Calculated properties

We ran PBEsol on Ti₅Ru₆Al intermetallic [Immm] and found that its mean atomic volume is 14 Å³ per atom.